Computed values

Task: estimate the r²SCAN result for a Ga dangling bond (backed by three N) near the interface of Al2O3 on Al0.25Ga0.75N(0001) (0.9 Å into the Al0.25Ga0.75N from interface 1, the Ga face, (0001), of Al0.25Ga0.75N against Al2O3, total charge 0, reaction: Ga-H + H2O → Ga-OH + H2) (remark: one path at one site in one model; the products have a lower arrangement; only H's modes are counted; not checked against measurements).
Answer: zero-point correction to the forward barrier (with hydrogen) -0.170 eV, zero-point correction to the forward barrier (with deuterium) -0.121 eV, zero-point correction to the reverse barrier (with hydrogen) -0.074 eV, zero-point correction to the reverse barrier (with deuterium) -0.053 eV, zero-point correction to the reaction energy (with hydrogen) -0.096 eV and zero-point correction to the reaction energy (with deuterium) -0.068 eV

Q: What does r²SCAN give for GaAs [F-43m, no. 216] (under a constant hydrostatic pressure of 4 GPa, in shear on (111) along [11-2], other stresses relaxed, stress and strain counted from the hydrostatic state)?
A: The distance between the Ga-As neighbours that the load stretches most (at 38.5% shear strain) is 2.488 Å.

Q: What does rev-vdW-DF2 with HSE06 band edges give for Mg(i) in t-ZrO2 (with the pure elements as reservoirs) (remark: a lower state may be missing; not checked against measurements)?
A: The formation energy with Fermi level in mid gap is -0.25 eV and the most stable charge with Fermi level in mid gap is 2 e.

Q: What does r2SCAN on r2SCAN+rVV10 geometries give for a C atom (in C6H20AlN3; bonded to 3 H and N; C-N 1.49 Å; one of 4 alike) of reacted Al(NMe2)3 (turned into C6H20AlN3 (with H2 from the slab, on O)) on amorphous SiO2 with 4.1 OH groups/nm² (coverage 0.69 per nm²) (remark: one small patch, and a learned potential made the glass; the surface is metastable, as it has a lower form; other products may be lower)?
A: The Bader charge of C (ground state) is 0.33 e, the Bader charge of C (with the core hole, counting its charge) is -0.80 e, the adsorbate's gain of Bader electrons with the core hole (which overstates the charge transfer) is 0.06 and the range of the initial-state C 1s shifts over the like atoms (highest less lowest) is 0.31 eV.

Task: estimate the r²SCAN result for a Zn atom (bonded to 4 O; 3.45 Å from the defect) at an O vacancy (charge +2; the missing O was bonded to 1 In, 1 Ga and 1 Zn; nearest metals Ga at 2.1 Å, Zn at 2.1 Å, In at 2.5 Å, Ga at 3.0 Å and Zn at 3.4 Å) in a-InGaZnO4 (remark: such values missed their lab check; a learned potential made the glass).
Answer: quadrupole coupling C_Q of ⁶⁷Zn -19.2 MHz and field-gradient asymmetry η 0.69

Task: estimate the harmonic transition-state theory on rev-vdW-DF2 result for *COOH → *CO + *OH on the Al-terminated (100) facet of RuAl (remark: this method missed its lab check on barriers).
Answer: log10 of the forward rate constant in s⁻¹ (200 °C) 7.1, log10 of the forward rate constant in s⁻¹ (300 °C) 8.1, log10 of the forward rate constant in s⁻¹ (400 °C) 8.8 and log10 of the backward rate constant in s⁻¹ (300 °C, per site at unit coverages) 3.7

Task: estimate the r2SCAN+rVV10 result for wurtzite GaN with Yb on 16.7% of the cation sites (stress-free, one quasi-random Ga40Yb8N48 cell, uniform polarization reversal through the layered hexagonal structure).
Answer: mean travel of the anions relative to the cations 1.237 Å and effective charge of an anion over its travel -2.99 e

Task: estimate the r2SCAN on HSE06 geometries result for interstitial Tc in diamond cubic Si [Fd-3m] (charge 0, spin 1/2, about D2d symmetry, nucleus: Si with 4 Si at 2.36 Å, 5.93 Å from the atom with the most spin, mean of 8 alike) (remark: sensitive to the k-mesh).
Answer: net spin on the atom (in its Voronoi cell) 0.007 electrons

Q: What does a collision-limit estimate on CCSD(T)//PBE0-D3(BJ) with Lindemann falloff give for the gas-phase reaction WO2Br2 → WO2Br + Br (remark: not checked against measurements)?
A: The log10 of an upper bound on the rate constant in s⁻¹ (300 °C, in 100 Pa of N2) is -18.5.

Task: estimate the ωB97X-D3(BJ) result for gaseous ZnH(NEt2)⁻ (doublet, anion of: (diethylamido)hydridozinc) (remark: the ion is at best metastable).
Answer: zero-point energy 3.863 eV

Task: estimate the r2SCAN+rVV10 result for Si0.5Ge0.5(100)-(2×1) with one H on each dimer atom, after exchanging 6.5 H per nm² for F (1.23 nm² cell) (remark: a rebuilt layer, which a real surface needn't reach; one random arrangement of the alloy; this method missed its lab check on level shifts).
Answer: highest occupied level of the slab (relative to vacuum) -5.95 eV and lowest unoccupied level of the slab (relative to vacuum) -5.47 eV

Task: estimate the RPBE//rev-vdW-DF2 result for the surface reaction SiH4(ads) + Cl(ads) → SiH3(ads) + HCl(ads) on Rh(111) bearing 6.0 preadsorbed Cl per nm² (1.01 nm² cell) (remark: a pose with a barely broken bond is lower; an adsorbed state may be short-lived; it may split as it lands).
Answer: activation barrier from the separately adsorbed reactants 0.57 eV

Q: What does ωB97M-V//PBE0-D3(BJ) give for the gas-phase reaction Al(C2H5)2(EtCp) → Al(C2H5)(EtCp) + C2H5 (remark: not checked against measurements)?
A: The reaction enthalpy at 298 K is 310.7 kJ/mol.

Task: estimate the ωB97X-D3(BJ) result for the TS of the ligand exchange Ga(C2H5)3(g) + Si2H6(g) → GaH(C2H5)2(g) + CH3CH2SiH2SiH3(g) (singlet path).
Answer: Si-C distance (forming bond) 2.27 Å and Si-C Mayer bond order (forming bond) 0.54

Task: estimate the RPBE//rev-vdW-DF2 result for the reaction AlH2(acac)* → AlH(acac)* + H* on Ir(111) (acac: acetylacetonate).
Answer: energy of the transition state relative to the gas-phase reactant -2.62 eV

Task: estimate the HSE06 result for the V(N)-O(N) complex in Si2N2O [Cmc2_1, no. 36] (charge +1, spin 1/2, about C1 symmetry) (remark: this charge is never the stable one).
Answer: net spin on all the N atoms 0.16 electrons, net spin on all the O atoms 0.14 electrons and net spin on all the Si atoms 0.70 electrons

Task: estimate the r²SCAN result for Ga-substituted 3C-SiC (F-43m, 1.56% of the C sublattice, dopant concentration 7.6×10²⁰ cm⁻³) (periodic array of neutral dopants, at the undoped r2SCAN lattice, no spin-orbit coupling) (remark: not checked against measurements).
Answer: computed mean energy of the majority-spin Ga p level in the gap (above the valence band edge) 0.88 eV, computed bottom of the majority-spin Ga p level in the gap (above the valence band edge) 0.51 eV, computed top of the majority-spin Ga p level in the gap (above the valence band edge) 1.14 eV, filling of the majority-spin Ga p level in the gap 100 % and share on Ga of the majority-spin Ga p level in the gap 29 %

Q: What does RPBE//rev-vdW-DF2 give for the reaction CH2C(O)CHC(C)O* → CHC(O)CHC(C)O* + H* on Mo(111)?
A: The activation barrier from the adsorbed reactant is 1.23 eV.

Q: What does r²SCAN give for an In atom (bonded to 5 O; 3.97 Å from the defect) at interstitial H (charge -1; as a hydroxyl; nearest metals Zn at 2.6 Å, In at 2.6 Å, In at 2.7 Å, Ga at 2.8 Å and Ga at 3.1 Å) in amorphous In-Ga-Zn-O (In:Ga:Zn = 4:2:3) (remark: such values missed their lab check, which had only other elements; a learned potential made the glass; it may ionize in a larger cell; metals trap two of the electrons, and in HSE06 such forms are almost never as stable as charge +1)?
A: The quadrupole coupling C_Q of ¹¹⁵In is 313 MHz and the field-gradient asymmetry η is 0.73.

Task: estimate the harmonic transition-state theory on rev-vdW-DF2 result for the fragmentation of surface-bound SiClN(C(CH3)(NCH3))(CH3) into SiCl and N,N'-dimethylacetamidinate (Me-amd) adsorbates on IrSi(011) with silicon termination (lattice constants b < a < c) (Me-amd: N,N'-dimethylacetamidinate) (remark: this method missed its lab check on barriers).
Answer: log10 of the forward rate constant in s⁻¹ (200 °C) 2.4, log10 of the forward rate constant in s⁻¹ (300 °C) 4.1, log10 of the forward rate constant in s⁻¹ (400 °C) 5.3 and log10 of the backward rate constant in s⁻¹ (300 °C, per site at unit coverages) 8.0

Q: What does optB88-vdW on rev-vdW-DF2 geometries give for an ordered monolayer of the phosphonic acid C11H25O3P (R-PO(OH)2 → RPO3H* + H*, R = undecyl, H* on a surface anion) on bare monoclinic HfO2(-111) (remark: this kind of calculation missed its lab check; at one density or more, a proton has passed between the heads, so the equation gives their average form; at one density or more, protons moved, so the layer isn't quite the equation's product)?
A: The packing density with the lowest energy per molecule (out of 2.29 and 4.58) is 2.29 molecules/nm².

Q: What does LAK on r2SCAN geometries give for Sn-substituted 3C-SiC (F-43m, 1.56% of the C sublattice, dopant concentration 7.6×10²⁰ cm⁻³) (periodic array of neutral dopants, at the undoped r2SCAN lattice, no spin-orbit coupling) (remark: not checked against measurements)?
A: The computed mean energy of the second-lowest impurity band in the gap (above the valence band edge) is 1.07 eV, the computed bottom of the second-lowest impurity band in the gap (above the valence band edge) is 0.91 eV, the computed top of the second-lowest impurity band in the gap (above the valence band edge) is 1.23 eV, the filling of the second-lowest impurity band in the gap is 100 %, the share on Sn of the second-lowest impurity band in the gap is 33 % and the share on Sn's neighbors of the second-lowest impurity band in the gap is 20 %.

Q: What does ωB97M-V/SMD//B3LYP-D4 with 12 explicit outer waters give for the reaction [Fe(H2O)6]³⁺ + CO3²⁻ ⇌ [Fe(HCO3)(OH)(H2O)4]⁺ + H2O in aqueous solution (ligand, in any protonation state: carbonate) (remark: this method missed its lab check; the method's mean absolute error on like measurements is 1.8 log units)?
A: The log10 of the binding constant at 25 °C is 11.4 and the standard Gibbs energy of reaction at 25 °C is -65.3 kJ/mol.

Q: What does RPBE//r2SCAN+rVV10 give for the reaction HCl(g) → Cl(surface) + 1/2 H2(g) on Cl adsorbed on clean Ni(111), coverage 14.4 nm⁻² (0.62 nm² cell) (remark: r2SCAN+rVV10 missed its lab check; a rebuilt layer, which a real surface needn't reach; its electronic state is in doubt)?
A: The mean reaction energy (from zero up to this coverage) is 0.05 eV.

Task: estimate the HSE06 on r2SCAN geometries result for an O vacancy holding one H (charge 0; as H on metal; the missing O was bonded to 2 Ga and 1 Zn; nearest metals Ga at 1.6 Å, Ga at 1.9 Å, Zn at 2.5 Å, Zn at 3.0 Å and Zn at 3.3 Å) in amorphous Ga-Zn oxide (Ga:Zn = 1:1) (remark: not checked against measurements; a learned potential made the glass; this form is never the stable one in HSE06).
Answer: standard deviation of the whole ESR pattern from In, Ga and H hyperfine splittings 84.6 mT, standard deviation of the whole ESR pattern from In, Ga and H hyperfine splittings (without the nucleus that adds most) 8.3 mT and participation ratio of the spin (as a share of a cell of about 160 atoms) 0.037

Q: What does transition-state theory on optB88-vdW//r2SCAN+rVV10 give for the reaction thiophene → C4H4S* (with its ring open) on clean Cu(111) surface (0.88 nm² cell, gas at 10 Pa) (remark: r2SCAN+rVV10 missed its lab check on sticking probabilities; the product can fall back, so it assumes a further step that takes 1 s)?
A: The log10 of the net rate per site in s⁻¹, ignoring competing reactions (150 °C) is -10.5, the log10 of the net rate per site in s⁻¹, ignoring competing reactions (250 °C) is -11.1, the log10 of the net rate per site in s⁻¹, ignoring competing reactions (350 °C) is -11.4 and the log10 of the net rate per site in s⁻¹, ignoring competing reactions (450 °C) is -11.6.

Task: estimate the PBEsol result for wurtzite AlN with 29.2% Sc on the cation sublattice (stress-free, one quasi-random Al34Sc14N48 cell) (remark: the same calculation in HSE06 missed its lab check).
Answer: computed band gap (counting any defect levels) 3.28 eV

Q: What does r²SCAN give for wurtzite GaN with Y on 16.7% of the cation sites ((0001) film at +2% biaxial strain, one quasi-random Ga40Y8N48 cell, single domain) (remark: not checked against measurements)?
A: The piezoelectric constant e33 is 1.67 C/m², the piezoelectric constant e31 is -0.39 C/m², the piezoelectric constant e15 is -0.20 C/m² and the piezoelectric constant e31,f of a clamped film is -1.05 C/m².

Task: estimate the B2GP-PLYP-D3(BJ)//ωB97X-D3(BJ) result for gaseous GeBrI (name: bromoiodogermylene) (remark: not checked against measurements).
Answer: adiabatic ionization energy 9.18 eV and adiabatic electron affinity 1.72 eV

Q: What does transition-state theory on optB88-vdW//r2SCAN+rVV10 give for the reaction NH2* + OctPO3H2 → C8H18O3P* + NH3 (OctPO3H2 = octylphosphonic acid) on amorphous Si3N4 with 4.3×10¹⁴ cm⁻² NH2 and 4.3×10¹⁴ cm⁻² NH (2.33 nm² cell, gas at 10 Pa) (remark: not checked against measurements; its edge-sharing tetrahedra may be unusually reactive; one patch of a glass that a learned potential made; other bonds change too; the slab has a lower form; with estimated vibrations)?
A: The Arrhenius activation energy of desorption of the gaseous product (250 °C) is 0.74 eV and the log10 of the rate constant of desorption of the gaseous product in s⁻¹ (250 °C) is 9.1.

Q: What does ωB97M-V//PBE0-D3(BJ) give for the gas-phase reaction [CaEt2]2 → 2 CaEt2 (remark: not checked against measurements)?
A: The dissociation enthalpy at 298 K is 242.4 kJ/mol, the Gibbs energy of reaction at 298 K and 1 bar is 180 kJ/mol, the Gibbs energy of reaction at 500 K and 1 bar is 139 kJ/mol and the Gibbs energy of reaction at 700 K and 1 bar is 99 kJ/mol.

Task: estimate the transition-state theory on r2SCAN+rVV10 result for the etch step (*Ge)GeCl3 + H(g) → *Ge• + GeHCl3(g) (H• breaking the last Ge-Ge back bond; once the site has reacted with 2 Cl2) on Ge(100)-(2×1):Cl with one Cl on each dimer atom (1.28 nm² cell) (remark: this method missed its lab check on barriers; includes the strain of a crowded layer; semilocal DFT tends to lower or remove radicals' barriers).
Answer: log10 of the rate of crossing the barrier in s⁻¹ (from the gas at 1 Torr, per free site, 25 °C) 1.7, log10 of the rate of crossing the barrier in s⁻¹ (from the gas at 1 Torr, per free site, 250 °C) 3.2 and log10 of the rate of crossing the barrier in s⁻¹ (from the gas at 1 Torr, per free site, 600 °C) 4.0